PET-OMAD-S (machine-learned potential) gives TiTaAl6 [C2/m, No. 12] a GH of 86.36 GPa, a Young's modulus (Voigt–Reuss–Hill average) of 206.0 GPa, a Poisson's ratio (Voigt–Reuss–Hill average) of 0.193, a polycrystalline longitudinal sound velocity of 6.600 km/s, a transverse wave speed cT in a polycrystalline solid of 4.072 km/s and a Debye temperature (elastic) of 535.5 K. rev-vdW-DF2 gives GaBNAs [P-6m2] (-3% biaxial strain in the (0001) plane, other dimensions held) a strain energy of 50.54 meV per atom and an average in-plane stress (σxx + σyy)/2 (tensile > 0) of -17.88 GPa. LAK gives Li2MgIn [Fm-3m, No. 225] a V/N of 19.3 Å^3/atom. PBEsol predicts that YAlSi [P-62m] (remark: doubtful) has a ρph(300 K) in the ab plane of 98.17 μΩ·cm, a phonon-limited resistivity along the c axis at 300 K of 62.05 μΩ·cm, an electron-phonon coupling parameter of 0.303 and a 300 K electron mean free path of 6.486 nm. HSE06 gives Ga2Al4N3P3 [Cm] a formation energy from the elements of -0.69 eV per atom. r2SCAN predicts that WRhCu4 [F-43m, No. 216] has an electron-phonon resistivity at 300 K of 73.1 μΩ·cm. PBEsol predicts that Rb4TlF5 [I4, No. 79] has a calculated Eg^dir of 4.576 eV. r2SCAN gives La4N3 [Pm-3m, No. 221] an electron-phonon resistivity at 300 K of 53.5 μΩ·cm. HSE06@PBE predicts that NaCl-type CsF (uniaxial strain ∥ [001]: -0.8%) has a calculated bandgap energy of 7.38 eV. When unstrained CsF (rock salt, Fm-3m) is measured, the band gap is 9.8 eV (mostly low-temperature values). r2SCAN gives CsNa2BiBr6 [R3, No. 146] (under biaxial strain of +2.4% in the (0001) plane, other dimensions fixed) (remark: without LO-TO splitting) a highest optical phonon frequency at Γ of 161 1/cm. TASK gives ordered Cd0.8Zn0.2Se [I-4m2, No. 119] an effective mass of electrons of 0.15 m_e. LDA gives HgSbO2I [P21/m, No. 11] a calculated bandgap energy of 1.50 eV.